First-principles data

Task: estimate the r2SCAN-D4//ωB97X-D3(BJ) result for gas-phase negative ion formation via e⁻ + LuI2 → LuI⁻ + I (remark: not checked against measurements; includes a large, rough spin-orbit shift).
Answer: thermodynamic threshold energy at 0 K 2.77 eV

Task: estimate the LAK ΔSCF on r2SCAN geometries result for an In atom (neighbours O at 2.06, 2.11, 2.15, 2.21, 2.21 and 2.57 Å; nearest metal In at 3.20 Å; 2.77 Å from the defect) at interstitial H (charge +1; as a hydroxyl; nearest metals In at 2.6 Å, In at 2.6 Å, In at 2.8 Å, In at 2.8 Å and In at 3.5 Å) in amorphous In2O3 (a-In2O3) (remark: not checked against measurements; a learned potential made the glass; without the cell's charged background, about 0.2 eV higher per unit of positive charge).
Answer: XPS chemical shift ΔEb of the In 3d level relative to its mean in the defect-free film 0.07 eV

Task: estimate the DFT (PBEsol) result for Rh_2/β-Si3N4(10-10), NH2 density 4.5 nm⁻², NH density 4.5 nm⁻² (putative global minimum, unreacted with the surface) (remark: the same calculation in r2SCAN+rVV10 missed its lab check; an atom lies within the surface; may include a change of the surface itself).
Answer: binding energy per atom relative to isolated adatoms (positive = bound) 0.38 eV and energy required to detach a single atom from the cluster onto the bare surface as an isolated adatom 0.75 eV

Q: What does r2SCAN+rVV10 give for one W atom on a free-standing octahedral (1T) TiS2 monolayer missing one S atom from the upper face and a nearest S atom from the lower face (at the site where it adsorbs) (remark: this method missed its lab check)?
A: The out-of-plane distance from the centre plane of the sheet is 1.78 angstrom.

Task: estimate the detailed balance with unit sticking on rev-vdW-DF2 result for atomic I adsorbed on Si-terminated C49-TiSi2(021) (axes a < c < b) (remark: this method missed its lab check on binding energies).
Answer: log10(k_des/s⁻¹) at 200 °C -15.5, log10(k_des/s⁻¹) at 300 °C -10.3 and log10(k_des/s⁻¹) at 400 °C -6.7

Q: What does ωB97M-V//r2SCAN+rVV10 give for the reaction O-H* + AlMe3 → O-AlMe2* + CH4 (AlMe3 = trimethylaluminium) at a full inhibitor layer of acetic acid (bound by AcOH + OH* → C2H3O2* + H2O; 5.4 per nm²), less one molecule per cell, on amorphous Al2O3 with 7.2 OH per nm² (1.11 nm² cell) (remark: not checked against measurements; an unconfirmed saddle; one patch of a glass that a learned potential made; the reference layer relaxed to a lower form; the slab has a lower form)?
A: The saddle-point energy relative to the isolated reactants is -0.24 eV, the transition-state energy relative to the adsorbed state is 1.29 eV and the ΔETS, inhibited minus uninhibited surface, each at its best site is 1.09 eV.

Q: What does TASK on r2SCAN geometries give for SiGe (space group F-43m) doped with 3.7×10²⁰ cm⁻³ Sb occupying 1.56% of the Si sublattice (ordered alloy, periodic dopants in charge state q = 0, undoped lattice parameters from r2SCAN, w/o SOC) (remark: not checked against measurements)?
A: The EF − EC is 0.145 eV.

Q: What does ωB97M-V//ωB97X-D3(BJ) give for the gas-phase reaction CoCp(CO) + Si(OH)(CH3)(OSiH3)2 → CoH(OSi(CH3)(OSiH3)2)Cp(CO) (second reactant: a molecular model of a silanol beside a methyl; surface modeled: a low-k organosilicate) (remark: not checked against measurements)?
A: The ΔH‡(298 K) relative to separated reactants on the triplet surface is 112.7 kJ/mol.

Task: estimate the DD-PBE0 on HSE06 geometries result for V_N-V_B in c-BN (charge +1, spin 1/2, about Cs symmetry, nucleus: B with 4 N at 1.52 to 1.59 Å, 1.52 Å from the atom with the most spin).
Answer: isotropic component of the boron-11 hyperfine interaction -17.8 MHz, b(¹¹B) (A∥ = a + 2b) 2.53 MHz, CQ(¹¹B) 0.43 MHz and atomic spin population (Voronoi partitioning) -0.008 electrons

Task: estimate the r2SCAN+rVV10 result for the reaction O-H* + Ru(EtCp)(NC4H4) → O-Ru(NC4H4)* + EtCpH (Ru(EtCp)(NC4H4) = (ethylcyclopentadienyl)(pyrrolyl)ruthenium) on Cu native-oxide surrogate, Cu2O(100) with 5.6 bridging OH per square nanometer (1.43 nm² periodic slab model).
Answer: dTS(H–C) of the bond formed in the reaction 1.28 angstrom, dTS(Ru–O) of the bond formed in the reaction 2.13 angstrom, dTS(O–H) of the bond cleaved in the reaction 1.33 angstrom and minimum possible magnitude of the transition state's imaginary frequency 973 cm-1

Task: estimate the transition-state theory on r2SCAN+rVV10 result for the reaction O-H* + Ru(tmm)(CO)3 → O-Ru(CO)3(tmm·H)* (Ru(tmm)(CO)3 = tricarbonyl(trimethylenemethane)ruthenium) at a full inhibitor layer of ethanol (bound by EtOH + OH* → C2H5O* + H2O; 4.7 per nm²), less one molecule per cell, on amorphous Ta2O5 with 4.7 OH/nm² (1.27 nm² supercell, gas pressure 10 Pa) (remark: not checked against measurements; one patch of a glass that a learned potential made; the slab has a lower form; with estimated vibrations).
Answer: Arrhenius activation energy referenced to the adsorbed state at 250 °C 1.11 eV, log10 of the pre-exponential factor for the reaction from the adsorbed state in s⁻¹ at 250 °C 12.2, decadic logarithm of the rate coefficient in s⁻¹ for reaction out of the adsorbed state at 250 °C 1.6, log10 kr (reverse reaction, kr in s⁻¹) at 250 °C 0.3 and log10 of the gross forward rate per site in s⁻¹ at 250 °C, not corrected for the reverse reaction -6.6

Task: estimate the TASK on r2SCAN geometries result for 3C-SiC (F-43m) with Sb on 6.25% of the C sites (3.0×10²¹ cm⁻³) (periodic array of neutral dopants, at the undoped r2SCAN lattice, no spin-orbit coupling) (remark: the same calculation in HSE06 missed its lab check).
Answer: theoretical shift in band-gap energy when the undoped host is given as many electrons, balanced by a uniform positive background charge -0.087 eV, electron optical mass in the jellium-doped pure host at equal carrier density 0.382 mₑ and unscreened plasma frequency of the undoped host with the same number of electrons in a jellium background 3.30 eV

Q: What does r2SCAN+rVV10//rev-vdW-DF2 give for the reaction CH2C* → CH2* + C* on Si-terminated TiSi(210) (axes b < c < a) (remark: not checked against measurements; the surface itself rearranges)?
A: The energy of reaction with all species adsorbed separately is 0.64 eV.

Task: estimate the ωB97M-V/SMD//B3LYP-D4 with 12 explicit outer waters plus a DLPNO-CCSD(T) correction found without them result for the loss of H⁺ from [Ru(H2O)6]²⁺ to form [Ru(OH)(H2O)5]⁺ in aqueous solution (remark: the same calculation in ωB97M-V/SMD missed its lab check; the method's mean absolute error on like measurements is 1.9 log units; a structure keeps a stray imaginary mode).
Answer: negative base-10 logarithm of the acid dissociation constant at 25 °C 8.4

Q: What does HSE06 hybrid DFT give for interstitial hydrogen near the interface of SiO2 with Si0.75Ge0.25(001) pseudomorphically strained to Si (1.0 Å into the Si0.75Ge0.25 from interface 2, bonded to 1 O at charge +1, bonded to 1 Si at charge -1) (remark: one site in one model; this method missed its lab check)?
A: The Fermi-contact term A_iso for Si-29, atom of highest spin density, q = 0 is -120.1 MHz.

Q: What does PBE0-D3(BJ)/SMD//B3LYP-D4 give for the OH⁻-induced splitting of the Si–N bond of the water-solvated silicon nitride cluster Si(NH2)(OH)2-NH2 (extra explicit waters: 3, etchant: 1 M, mechanism: associative) (remark: this method missed its lab check; the change with temperature is unreliable; ωB97M-V's Si-N barriers are far below those from measured etch rates)?
A: The common logarithm of the transition-state theory (TST) rate per bond per second in 1 molar etchant at 80 °C is 3.7.